| Compound | Space group | Theory | Lowest optical-branch frequency at the BZ center (negative for an imaginary mode) [1/cm] |
|---|---|---|---|
| Mg₃PdAu | Cmcm, no. 63 | PET-OMat-S (machine-learned potential) | 34.47 |